{"formula": "amorphous ternary oxide containing gallium and zinc in a mole ratio of 1 to 1", "case": "Zn atom (bonded to 4 O; 3.25 Å from the defect) at interstitial H (charge -1; as H on metal; nearest metals Ga at 1.6 Å, Zn at 2.2 Å, Ga at 2.5 Å, Zn at 2.9 Å and Zn at 3.0 Å)", "xc": "r²SCAN", "remark": "not checked against measurements; a learned potential made the glass; usually not the lowest form at this charge; without the cell's charged background, about 0.2 eV higher per unit of positive charge; with the core hole its sign may differ", "ΔEB(Zn 1s, initial state) with respect to the pristine-film Zn average [eV]": 0.74, "Zn 1s binding energy shift in the initial-state approximation, relative to the same atom without the defect [eV]": -0.31}
{"formula": "layered hexagonal BeO doped with 4.17 cat% Mg, held flat", "case": "zero stress, one Be46Mg2O48 special quasirandom structure (SQS)", "xc": "r²SCAN", "remark": "not checked against measurements", "total energy difference with respect to the wurtzite phase [meV per formula unit]": 263.7}
{"formula": "reaction [CH3][N]1[Si]2[N]([CH3])[C]12[CH3]* → cyclo[C(CH3)(NCH3)N(CH3)Si]* on Ni/Si-terminated NiSi(010) (axes b < a < c)", "xc": "optB88-vdW//rev-vdW-DF2", "remark": "the same calculation in rev-vdW-DF2 missed its lab check; further bonds break past the saddle", "forward barrier Ea,fwd, referenced to the adsorbed reactant [eV]": 0.31}
{"formula": "second transition state in the aqueous cleavage of the Si-O bond of Si(OH)3-OH by water (helped by NH3)", "case": "3 further explicit waters, etchant at 1 mol/L, associative path; at this point: H transfer", "xc": "B3LYP-D4/C-PCM", "Si-O bond distance (bond to the leaving group) [Å]": 1.751, "imaginary frequency (absolute value) [cm⁻¹]": 614}
{"formula": "amorphous ternary oxide containing indium and zinc in a mole ratio of 1 to 2", "case": "Zn atom (bonded to 4 O; 3.05 Å from the defect) at an O vacancy (charge +2; the missing O was bonded to 1 In and 3 Zn; nearest metals Zn at 2.5 Å, In at 2.8 Å, Zn at 2.9 Å, Zn at 3.0 Å and Zn at 3.1 Å)", "xc": "r²SCAN", "remark": "not checked against measurements; a learned potential made the glass; without the cell's charged background, about 0.2 eV higher per unit of positive charge; with the core hole its sign may differ", "ΔEB(Zn 1s, initial state) with respect to the pristine-film Zn average [eV]": -0.03, "Zn 1s binding energy shift in the initial-state approximation, relative to the same atom without the defect [eV]": 0.04}
{"formula": "bond scission in adsorbed CHOH yielding HCO* + H* on the Si/Ti-terminated (131) plane of the C54 polymorph of TiSi2 (Miller indices for a < b < c)", "xc": "harmonic transition-state theory on r²SCAN+rVV10//rev-vdW-DF2", "remark": "the same calculation in rev-vdW-DF2 missed its lab check on barriers", "log10 of the forward rate constant in s⁻¹ at 200 °C": 7.9, "log10 of the forward rate constant in s⁻¹ at 300 °C": 8.7, "log10 of the forward rate constant in s⁻¹ at 400 °C": 9.3, "log10(k_rev/s⁻¹) at 300 °C, per site at unit coverages": 1.4}
{"formula": "bare Cu2O(111) surface", "case": "C atom (in C5H8N2; bonded to 3 H and N; one of 2 alike) of reacted 1,3-dimethylimidazol-2-ylidene (turned into C5H8N2O (with O from the slab, with no bond to the surface)), adsorption density 0.81 nm⁻²", "xc": "HSE06 ΔSCF on r²SCAN+rVV10 geometries", "remark": "not checked against measurements; another termination may be more stable; the surface is metastable, as it has a lower form; includes a rearrangement of the slab; other products may be lower", "core-level C 1s binding-energy shift (relative to C bonded to 3 H and N in gaseous IMe) [eV]": 0.02}
{"formula": "the reaction RhCl(CO)* → RhCl* + CO* on Al/Rh-terminated RhAl(110) precovered with 4.0 Cl per nm²", "case": "1.01 nm² cell", "xc": "rev-vdW-DF2", "remark": "the barrier may be too high, as the path starts above the reactants' lowest state", "length of the breaking Rh-C bond in the transition state [Å]": 2.41, "ν‡ (magnitude of the imaginary frequency, fixed slab) [cm⁻¹]": 166, "net charge on the adsorbate at the saddle point (Bader partitioning) [e]": -1.38, "ΔE_ZPE‡ for the forward reaction [eV]": -0.03}
{"formula": "Si2N2O", "sg": "Cmc21", "case": "Al on Si's site next to Al on Si's site, in its lowest form at each charge", "xc": "HSEsol", "remark": "one charge would lose its carrier to a band; not checked against measurements", "(0/+1) donor level above the valence band [eV]": -0.05, "∂(ε(+1/0) − E_VBM)/∂P [meV/GPa]": 14, "∂(E_CBM − ε(+1/0))/∂P [meV/GPa]": 45}
{"formula": "bare In0.5Ga0.5As(110)", "case": "surface In atom (bonded to 3 As, and to F of the adsorbate; 0.5 Å below the adsorbate-free surface's top heavy atom) beside reacted SF6 (split into F3S (with no bond to the surface), F (on In), F (on As) and F (on Ga)), coverage 0.69 per nm²", "xc": "HSE06 ΔSCF on r²SCAN+rVV10 geometries", "remark": "its lab check passed, but had no case like this; the alloy is an ordered stand-in; other products may be lower", "EB(In 3d5/2) − EB(substrate In 3d5/2) [eV]": 0.37}
{"formula": "HfO2(-111) (monoclinic, fluorinated, F coverage 18.3 nm⁻²)", "case": "surface Hf atom (bonded to 3 O and 5 F, and to N of the adsorbate; 1.6 Å below the adsorbate-free surface's top heavy atom) beside intact adsorbed Zr(NMe2)4, adsorption density 0.76 nm⁻²", "xc": "r²SCAN on r²SCAN+rVV10 geometries", "remark": "the surface is metastable, as it has a lower form; a bond of the surface opens", "Bader charge on Hf in the ground state [e]": 2.70}
{"formula": "W", "sg": "Pm-3n, no. 223", "case": "point defect Fe(i)", "xc": "r²SCAN", "remark": "not checked against measurements", "E_sol(Fe) vs. bulk Fe [eV]": 5.31}
{"formula": "HfSiO4", "sg": "I41/amd", "case": "Ge migration by the interstitial mechanism, path: the lowest for long-range travel along one line, charge +4", "xc": "r²SCAN", "remark": "depends on the cell's size; a rival form or path lies close; not checked against measurements", "activation energy for migration under hydrostatic strain, volume change -1.5% [eV]": 1.197, "activation energy for migration under hydrostatic strain, volume change +1.5% [eV]": 1.233, "Em at -2% biaxial (001) in-plane strain [eV]": 1.213, "Em at +2% biaxial (001) in-plane strain [eV]": 1.247, "migration energy at -1% strain under uniaxial stress along [100], most favorable orientation [eV]": 1.184, "migration energy at +1% strain under uniaxial stress along [100], most favorable orientation [eV]": 1.184}
{"formula": "reaction NH3* → NH2* + H* on Rh(211) precovered with 1.7 hfac per nm²", "case": "1.78 nm² cell, hfac: hexafluoroacetylacetonate", "xc": "harmonic transition-state theory on rev-vdW-DF2", "remark": "this method missed its lab check on clean surfaces' barriers; the layer has a lower arrangement that the search missed; the search may have missed a lower arrangement of the layer", "log10 of the forward rate constant in s⁻¹ at 200 °C": 1.9, "log10 of the forward rate constant in s⁻¹ at 300 °C": 3.8, "log10 of the forward rate constant in s⁻¹ at 400 °C": 5.1, "log10(k_rev/s⁻¹) at 300 °C, per site at unit coverages": 3.1}
{"formula": "pristine Ru(0001)", "case": "Hf atom (bonded to 4 O, and to Ru of the surface) of intact adsorbed Hf(OiPr)4, adsorption density 0.63 nm⁻²", "xc": "r²SCAN ΔSCF on r²SCAN+rVV10 geometries", "remark": "not checked against measurements; less sure for a transition metal in a compound", "core-level Hf 4f7/2 binding-energy shift (relative to Hf bonded to 4 O in gaseous Hf(OiPr)4, after adding the adsorbate-free surface's work function) [eV]": -1.04, "initial-state part of the Hf 4f7/2 shift (relative to Hf bonded to 4 O in gaseous Hf(OiPr)4, after adding the adsorbate-free surface's work function) [eV]": 1.55, "final-state (screening) part of the Hf 4f7/2 shift (relative to Hf bonded to 4 O in gaseous Hf(OiPr)4, after adding the adsorbate-free surface's work function) [eV]": -2.59}
{"formula": "the aqueous cleavage of the Si-O bond of Si(OH)-O at a corner of the cube Si8O12, whose other corners bear H (a cluster model of SiO2) by HF", "case": "3 further explicit waters, etchant at 1 mol/L, associative path", "xc": "LC-ωPBE-D3(BJ)/SMD//B3LYP-D4", "remark": "this method missed its lab check", "Gibbs energy change ΔG for forming the prereaction complex from the separated reactants at 25 °C [kJ/mol]": 21.7, "free energy of TS1 (Si–F formation with H transfer) relative to the isolated reactants at 25 °C [kJ/mol]": 62.1, "relative Gibbs energy of the intermediate adduct (25 °C, separated reactants taken as zero) [kJ/mol]": 57.0, "free energy of the second transition state (Si–O bond breaking and 2 hydrogen transfers) with respect to the isolated reactants at 25 °C [kJ/mol]": 62.9, "relative Gibbs energy of the post-reaction complex (25 °C, separated reactants as zero) [kJ/mol]": 14.0}
{"formula": "c-In2O3", "case": "Zn(In)–Zn(In) pair, charge -1, spin 1/2, on the In site with 6 O at a mean 2.18 Å and the In site with 6 O at a mean 2.19 Å, about C1 symmetry, nucleus: In with 6 O at 2.14 to 2.21 Å, 3.97 Å from the atom with the most spin", "xc": "r²SCAN on HSE06 geometries", "remark": "this charge is never the stable one; the isotropic part lacks core polarization", "¹¹⁵In isotropic hyperfine constant [MHz]": -48.4, "b(¹¹⁵In) (A∥ = a + 2b) [MHz]": 0.94}
{"formula": "bare Ti(0001)", "case": "N atom (in C5H14NSi; bonded to 2 C and Si, and to Ti of the surface) of reacted SiMe3(NMe2) (split into C5H14NSi (on Ti) and H (on Ti)), coverage 0.84 per nm²", "xc": "PBEsol ΔSCF on r²SCAN+rVV10 geometries", "remark": "not checked against measurements; other products may be lower", "core-level N 1s binding-energy shift (relative to N bonded to 2 C and Si in gaseous SiMe3(NMe2), after adding the adsorbate-free surface's work function) [eV]": 0.16}
{"formula": "amorphous ternary oxide containing indium and gallium in a mole ratio of 1 to 1", "case": "O atom (bonded to 2 In and 1 Ga; 2.97 Å from the defect) (the higher in coupling of 2 such) at an O vacancy (charge +2; the missing O was bonded to 1 In and 2 Ga; nearest metals Ga at 1.7 Å, Ga at 1.8 Å, In at 2.1 Å, Ga at 2.9 Å and Ga at 3.2 Å)", "xc": "HSE06 on r²SCAN geometries", "remark": "such values missed their lab check; a learned potential made the glass; includes a lasting rearrangement of the glass", "C_Q (e²qQ/h) of ¹⁷O [MHz]": 6.13}
{"formula": "hydroxylated (101) face of α-cristobalite SiO2 with 4.9 OH nm⁻² present as single silanols", "case": "band of the O-H stretch of OH bonded to Hf (the 2nd highest in wavenumber of 3 such; one mode per cell) at the reacting site before the step Hf-O-H* + Zr(NMe2)4 → Hf-O-Zr(NMe2)3* + HNMe2 (earlier: HfCl4 binds at O-H and loses Cl as HCl, then H2O replaces the grafted group's Cl with OH, releasing HCl (three times)), cell area 1.6 nm²", "xc": "PBEsol", "remark": "not checked against measurements", "IR intensity per cell with the field normal to the surface [km/mol]": 1.2}
{"formula": "reaction MoCp2Cl2* → MoCpCl2* + (Cp)* on Mo(110) precovered with 3.4 C2H5 per nm²", "case": "surface cell area 1.75 nm²", "xc": "r²SCAN+rVV10//rev-vdW-DF2", "remark": "the same calculation in rev-vdW-DF2 missed its lab check on clean surfaces' barriers; an adsorbed state may be short-lived; it may split as it lands; only an estimate, as no saddle converged", "forward barrier Ea,fwd, referenced to the adsorbed reactant [eV]": 0.69}
{"formula": "In-Ga-Zn oxide (amorphous, 1:4:1 metal atomic ratio)", "case": "O atom (bonded to 3 Ga at 1.87 to 2.14 Å), quenched structure 6, no defects", "xc": "HSE06 on r²SCAN geometries", "remark": "such values missed their lab check; a learned potential made the glass", "C_Q (e²qQ/h) of ¹⁷O [MHz]": 6.58}
{"formula": "sapphire (Al2O3)", "case": "F(O)–C(O) pair, charge -3, C1 symmetry, local vibrational mode: the highest of 2", "xc": "HSE06 at r²SCAN's lattice", "remark": "its lab check passed, but had no case like this", "harmonic wavenumber for a supercell of 80 lattice sites with single-k-point sampling [cm⁻¹]": 1006}
{"formula": "amorphous ternary oxide containing gallium and zinc in a mole ratio of 1 to 5", "case": "O atom (bonded to 1 Ga and 2 Zn; 2.87 Å from the defect) at an O vacancy (charge 0; the missing O was bonded to 1 Ga and 3 Zn; nearest metals Zn at 1.5 Å, Zn at 1.6 Å, Zn at 1.6 Å, Ga at 2.6 Å and Zn at 3.2 Å)", "xc": "r²SCAN", "remark": "not checked against measurements; a learned potential made the glass; with the core hole its sign may differ", "ΔEB(O 1s, initial state) with respect to the pristine-film O average [eV]": -0.34, "O 1s binding energy shift in the initial-state approximation, relative to the same atom without the defect [eV]": -0.10}
{"formula": "c-BN", "case": "Be(B)–Be(B) pair, charge state 0", "xc": "r²SCAN", "remark": "the ground state's spin is unsure", "N Bader charge (one atom, 1.1 Å from the defect center) [e]": -2.08, "mean Bader charge on 4 N atoms at 2.1 Å from the defect centre [e]": -2.23, "mean Bader charge on 2 B atoms at 2.2 Å from the defect centre [e]": 2.20, "mean Bader charge on 2 N atoms at 2.8 Å from the defect centre [e]": -2.12, "B Bader charge (one atom, 2.9 Å from the defect center) [e]": 2.20, "mean Bader charge on 3 B atoms at 3.3 Å from the defect centre [e]": 2.20}
{"formula": "orthorhombic Sb2S3", "case": "point defect Mo(i)", "xc": "r²SCAN+rVV10", "remark": "this charge state isn't settled", "d_min(Mo–S), q = +6 [Å]": 2.17, "d_min(Mo–S), q = +4 [Å]": 2.27, "d_min(Mo–S), q = +3 [Å]": 2.44, "d_min(Mo–S), q = -1 [Å]": 2.30, "d_min(Mo–S), q = -2 [Å]": 2.42, "d_min(Mo–S), q = -3 [Å]": 2.46}
{"formula": "an extra Sb atom in amorphous Ru80P20", "case": "relaxed from the largest voids, mean over sites", "xc": "RPBE on r²SCAN geometries", "remark": "not checked against measurements; a learned potential made the glass", "incorporation energy with respect to bulk Sb [eV]": 0.95}
{"formula": "the Σ3 (110) twist grain boundary in rock-salt HfN", "xc": "r²SCAN + Landauer transport", "remark": "this method missed its lab check on pure metals' clean boundaries; may not be converged", "specific resistance (resistance × area) [fΩ m²]": 2.47, "electron reflection coefficient R (mean) [%]": 74.1, "area-normalized Landauer conductance [×10¹⁵ S/m²]": 0.2997}
{"formula": "bond-breaking step that turns adsorbed CHCCHCHCHC into adsorbed CCHCHCHCC plus hydrogen adatom on Al/Ru-terminated RuAl(110)", "xc": "harmonic transition-state theory on rev-vdW-DF2", "remark": "this method missed its lab check on barriers", "log10 of the forward rate constant in s⁻¹ at 200 °C": 4.9, "log10 of the forward rate constant in s⁻¹ at 300 °C": 6.5, "log10 of the forward rate constant in s⁻¹ at 400 °C": 7.6, "log10(k_rev/s⁻¹) at 300 °C, per site at unit coverages": 7.1}
{"formula": "amorphous form of Ga2O3", "case": "Ga atom (bonded to 4 O; 2.75 Å from the defect) at an O vacancy (charge +2; the missing O was bonded to 3 Ga; nearest metals Ga at 1.9 Å, Ga at 2.4 Å, Ga at 2.7 Å, Ga at 3.0 Å and Ga at 3.2 Å)", "xc": "r²SCAN", "remark": "not checked against measurements; a learned potential made the glass; without the cell's charged background, about 0.2 eV higher per unit of positive charge; with the core hole its sign may differ", "ΔEB(Ga 1s, initial state) with respect to the pristine-film Ga average [eV]": 0.45, "Ga 1s binding energy shift in the initial-state approximation, relative to the same atom without the defect [eV]": 0.19}
{"formula": "gaseous NbCl5(NMe3)", "case": "name: pentachloro(trimethylamine)niobium", "xc": "G0W0@ωB97X-D3(BJ)//ωB97X-D3(BJ)", "remark": "not checked against measurements", "binding energy of occupied level 13, counted from the highest, with levels of like energy grouped [eV]": 16.8, "binding energy of occupied level 14, counted from the highest, with levels of like energy grouped [eV]": 17.4, "binding energy of occupied level 15, counted from the highest, with levels of like energy grouped [eV]": 20.8, "binding energy of occupied level 16, counted from the highest, with levels of like energy grouped [eV]": 23.7, "binding energy of occupied level 17, counted from the highest, with levels of like energy grouped [eV]": 24.5, "binding energy of occupied level 18, counted from the highest, with levels of like energy grouped [eV]": 25.0}
{"formula": "hexagonal GeO2", "case": "interstitial Hf diffusion, path: the lowest for long-range travel along one line, charge +4", "xc": "HSE06", "remark": "a rival form or path lies close; not checked against measurements", "ΔVm (> 0 if the migration barrier rises under compression) [Å3]": 10.4, "strain derivative of the migration barrier for biaxial strain in the (001) plane (tensile positive) [meV/%]": -86, "min. dE_m/dε over orientations (uniaxial stress ∥ [100], tensile ε > 0) [meV/%]": -54, "highest change in migration barrier per unit tensile strain over all orientations, uniaxial stress along [100] [meV/%]": -3}